Simulation summary

Q: What does GGA-PBEsol give for Fe6Pt2PdNi (space group #99)?
A: The elastic stiffness constant C13 is 171.3 GPa, the elastic stiffness constant C33 is 273.6 GPa, the elastic stiffness constant C44 is 111.6 GPa, the largest atomic spin magnetic moment is 2.908 μB and the Poisson's ratio ν_H in the Hill approximation is 0.315.

Task: estimate the r²SCAN result for an ordered Zr0.2Ti0.8Fe(110) slab (space group #123) (thickness t = 4.2 Å) (remark: doubtful).
Answer: surface energy per unit area 2.04 J/m^2

Q: What does r²SCAN give for a neutral Ni vacancy (site 2 of 3) in PtNi5Al6 (space group Cmmm) (36-atom cell, from the pure elements)?
A: The defect formation enthalpy ΔH_f is 1.11 eV.

Q: What does r²SCAN give for a neutral Se interstitial in K2B2Se7 (space group P-1) (44-atom cell, from the pure elements)?
A: The defect formation enthalpy ΔH_f is 1.05 eV.

Task: estimate the HSE result for substitutional As on the Ge site (As_{Ge}) in CaAl3Ge (space group #1) (As doping level: 20%) (remark: doubtful).
Answer: average DOS within approximately ±0.4 eV of the Fermi level 0.350 states/eV per atom

Task: estimate the HSE result for ordered PbS0.2Se0.4Te0.4 (space group #107).
Answer: calculated E_g (direct) 0.929 eV

Q: What does r²SCAN give for a neutral Ca-site vacancy (V_{Ca}) (4-fold site) in Ca5Sn3H (space group #69) (36-atom supercell)?
A: The mean radial displacement of the defect's first coordination shell (positive outward) is -0.045 angstrom and the largest atomic shift in the host crystal is 0.195 angstrom.

Q: What does HSEsol give for a ScCo4Sn2Ge4(001) slab (space group #121) (thickness t = 12.4 Å)?
A: The average DOS within approximately ±0.2 eV of the Fermi level is 0.345 states/eV per atom.

Task: estimate the GGA-PBEsol result for a neutral H-site vacancy (V_{H}) (site 3 of 3) in BaH4O3 (space group #26) (32-atom supercell).
Answer: total spin magnetic moment of the cell 1 μB and largest atomic spin magnetic moment 0.282 μB

Q: What does r²SCAN+D3(BJ) give for a neutral Al vacancy in Ga3AlSe2S2 (space group P3m1) (32-atom cell)?
A: The calculated largest energy gap near the Fermi level is 0.989 eV and the calculated E_LUMO − E_HOMO is 0.000 eV.

Task: estimate the vdW-DF3-opt1 result for Cu2Al (space group #141).
Answer: average DOS within approximately ±0.4 eV of the Fermi level 0.242 states/eV per atom

Q: What does LDA give for substitutional Sn on the Sb site (Sn_{Sb}) (site 2 of 5) in ordered In0.5Ga0.5As0.375Sb0.625 (space group #25) (1 in every 10 substituted)?
A: The calculated E_LUMO − E_HOMO is 0.000 eV.